Simulation summary

HSE06 ΔSCF run on o-Hf0.5Zr0.5O2(100) on a-SiO2, Hf atom (bonded to 6 O at 2.05 to 2.10 Å; 2.2 Å from the defect's centre; 4.1 Å into the orthorhombic Hf0.5Zr0.5O2 from the interface) at an O vacancy (charge +2; 5.7 Å into the orthorhombic Hf0.5Zr0.5O2 from the interface) in a stack (remark: atoms' shifts narrowly missed their lab check; one small model of the interface; the alloy is an ordered stand-in; atoms move off their sites; the defect has rebonded away from its first site; the frozen core made Hf's shifts 21% too large in test molecules) finished: core-level Hf 4f binding-energy shift (relative to the mean line inside the orthorhombic Hf0.5Zr0.5O2 without the defect) = 0.27 eV
HSE06 ΔSCF on r2SCAN geometries run on m-HfO2, Ni interstitial defect, charge +2, atom: Hf with 7 O at 2.06 to 2.21 Å and 1 Ni at 2.52 Å, 2.5 Å from the defect (remark: such values missed their lab check, which had only other elements; the frozen core may make Hf's shifts 10 to 20% too large) finished: Hf 4f core-electron binding energy shift (ΔCEBE) relative to the pristine lattice = 0.45 eV
LAK ΔSCF on r2SCAN geometries run on MIM structure with a monoclinic HfO2(010) dielectric, TiN(001) electrodes and 3.7 × 10¹⁴ cm⁻² of excess O, Hf atom (bonded to 8 O at 2.14 to 2.28 Å; 3.1 Å into the monoclinic HfO2(010) from the electrode's outer plane) in a stack (remark: atoms' shifts narrowly missed their lab check; one small model of the interface; a final state screened by an electron from the metal, up to 1 eV under the poorly screened one; the shift's zero is unsure by a few tenths of an eV; the frozen core made Hf's shifts 21% too large in test molecules) finished: Hf 4f BE shift (reference: mean peak position in monoclinic HfO2(010), 3–5.5 Å from the metal) = 0.26 eV
r2SCAN ΔSCF run on ordered Hf0.5Zr0.5O2 (space group Pc, no. 7), Al-on-Hf substitution adjacent to a F-on-O substitution, polar orthorhombic phase, Hf and Zr in alternate (001) planes, charge 0, on the O site with 2 Hf at 2.04 to 2.13 Å and 1 Zr at 2.17 Å, atom: Hf with 6 O at 2.01 to 2.25 Å and 1 F at 2.39 Å, 2.4 Å from the defect (remark: such values missed their lab check, which had only other elements; the frozen core may make Hf's shifts 10 to 20% too large) finished: Hf 4f core-electron binding energy shift (ΔCEBE) relative to the pristine lattice = 0.21 eV, Hf 4f BE shift due to initial-state effects, relative to the perfect lattice = 0.19 eV, final-state relaxation contribution to the Hf 4f BE shift from the perfect-lattice value = 0.02 eV